Simulation summary

RPBE//rev-vdW-DF2 run on splitting of surface-bound AlI3 into adsorbed AlI2 and one iodine adatom on the aluminum-terminated (110) face of Al3Ti precovered with 17.9 titanium atoms per square nanometer, slab area 1.4 × 10⁻¹⁴ cm² per cell (remark: the surface itself rearranges; the program warned about an electronic state; the saddle is mainly another motion than the bond's breaking; further bonds break past the saddle) finished: transition-state level on the energy profile, with the gas-phase reactant as zero = -2.93 eV
rev-vdW-DF2 run on SiH3CH3* splitting into CH3* and SiH3* on the (111) facet of C54-TiSi2, Si-terminated, with 17.6 Ti per nm² preadsorbed, slab area 1.36 × 10⁻¹⁴ cm² per cell (remark: this method missed its lab check on clean surfaces' barriers; the barrier may be far too high, as the path may not begin at the reactant's lowest pose; the program warned about an electronic state; the path may rise further; only an estimate, as no saddle converged; further bonds break past the saddle) finished: transition-state level on the energy profile, with the gas-phase reactant as zero = -0.49 eV
rev-vdW-DF2 run on CH3CH2OH(ads) → CH3CHOH(ads) + H(ads) on Ru(0001) at a CH2CHCH2 precoverage of 2.9 nm⁻², slab area 1.02 × 10⁻¹⁴ cm² per cell (remark: this method missed its lab check on clean surfaces' barriers; any barrier to entering the layer is left out) finished: transition-state level on the energy profile, with the gas-phase reactant as zero = 0.24 eV
rev-vdW-DF2 run on Si2Cl6* → 2 SiCl3* step on the Si-terminated NiSi2(111) surface at a precoverage of 5.2 CH2CHCH2 per nm², slab area 1.15 × 10⁻¹⁴ cm² per cell (remark: this method missed its lab check on clean surfaces' barriers; the layer has a lower arrangement that the search missed; the barrier may be too high, as the path starts above the reactants' lowest state; the surface itself rearranges; the layer rearranges into a higher form than its reference, and a lower one may exist; the search may have missed a lower arrangement of the layer; the barrier may be too low, as DFT didn't follow the whole path) finished: transition-state level on the energy profile, with the gas-phase reactant as zero = 5.81 eV
RPBE//rev-vdW-DF2 run on surface reaction H2(a) → 2 H(a) on molybdenum (110) precovered with 2.3 ethylbenzene (PhEt) molecules per square nanometre, 1.75 nm² cell, PhEt: ethylbenzene (remark: any barrier to entering the layer is left out) finished: transition-state level on the energy profile, with the gas-phase reactant as zero = -0.18 eV
optB88-vdW//rev-vdW-DF2 run on reaction AlH2(EtCp)* → AlH(EtCp)* + H* on Al-terminated NiAl(100) (remark: the same calculation in rev-vdW-DF2 missed its lab check) finished: transition-state level on the energy profile, with the gas-phase reactant as zero = -2.83 eV
RPBE//rev-vdW-DF2 run on the reaction Rh(EtCp)(cod)* → Rh(cyclo[C(CHCH3)CHCHCHCH])(cod)* + H* on Rh(211) precovered with 7.9 NH per nm², 1.78 nm² cell, cod: 1,5-cyclooctadiene (remark: any barrier to entering the layer is left out) finished: transition-state level on the energy profile, with the gas-phase reactant as zero = 1.20 eV
RPBE//rev-vdW-DF2 run on the reaction Si2H6* → 2 SiH3* on Si-terminated tetragonal MoSi2(112) precovered with 4.0 N(CH3)2 per nm², 1.24 nm² cell (remark: the barrier may be too high, as the path starts above the reactants' lowest state) finished: transition-state level on the energy profile, with the gas-phase reactant as zero = 2.74 eV, change in transition-state energy from the clean surface, with both energies relative to the gas = 1.79 eV
RPBE//rev-vdW-DF2 run on AlH(CH3)2(ad) → Al(CH3)2(ad) + H(ad) on Al/Sc-terminated Al3Sc(111) precovered with 10.3 × 10¹⁴ Sc atoms/cm², slab area 1.16 × 10⁻¹⁴ cm² per cell finished: transition-state level on the energy profile, with the gas-phase reactant as zero = -1.63 eV
rev-vdW-DF2 run on reaction HCOOH* → HCO* + OH* on Ir(111) precovered with 1.9 acac per nm², 1.61 nm² cell, acac: acetylacetonate (remark: this method missed its lab check on clean surfaces' barriers; any barrier to entering the layer is left out) finished: transition-state level on the energy profile, with the gas-phase reactant as zero = -0.46 eV
RPBE//rev-vdW-DF2 run on reaction HF* → F* + H* on Ru/Si-terminated CsCl-type RuSi(110) precovered with 14.4 F per nm², slab area 0.97 × 10⁻¹⁴ cm² per cell (remark: the layer has a lower arrangement that the search missed; the surface itself rearranges; counts from the reactant's rearranged layer; the search may have missed a lower arrangement of the layer; may include a further rebuilding of the surface; the layer is metastable) finished: transition-state level on the energy profile, with the gas-phase reactant as zero = 1.82 eV
optB88-vdW//rev-vdW-DF2 run on the reaction AlH3(N(CH3)3)* → AlH2(N(CH3)3)* + H* on Al/Ir-terminated IrAl(110) precovered with 2.9 PF3 per nm², 1.02 nm² cell (remark: the same calculation in rev-vdW-DF2 missed its lab check on clean surfaces' barriers) finished: transition-state level on the energy profile, with the gas-phase reactant as zero = -2.97 eV, change in transition-state energy from the clean surface, with both energies relative to the gas = 0.34 eV